Q: What does harmonic transition-state theory on rev-vdW-DF2 give for SiH4* -> SiH3* + H* on δ-Ni2Si(100) with Ni termination, in the b < a < c setting (remark: this method missed its lab check on barriers)?
A: The log₁₀ of the forward rate constant kf (s⁻¹) at 200 °C is 12.1, the log₁₀ of the forward rate constant kf (s⁻¹) at 300 °C is 12.2, the log₁₀ of the forward rate constant kf (s⁻¹) at 400 °C is 12.3, the base-10 logarithm of the per-site reverse rate constant in s⁻¹ at 300 °C and unit coverages is 8.6 and the log10 γ at 300 °C, γ = reaction probability per gas-surface collision is 0.0.

Q: What does HSE give for the H_i–B_Mg pair in MgO (magnesium oxide) (lowest-energy structure taken separately for each charge) (remark: not checked against measurements)?
A: The minimum principal component of the elastic dipole tensor for q = 0 (positive = expansive) is 1.2 eV, the second-largest principal component of the elastic dipole tensor for charge state 0 (positive if the defect expands the lattice) is 1.2 eV and the largest eigenvalue of the defect force-dipole tensor at charge 0 (positive when the defect expands the lattice) is 11.7 eV.